We ran LDA on Mo$_2$WNi$_3$P$_3$ (molybdenum tungsten nickel phosphide) (Amm2) (remark: doubtful: it includes the strain energy of another functional's geometry) and found that its energy of mixing from WNiP and MoNiP in the P-62m structure is -2.139 meV/atom.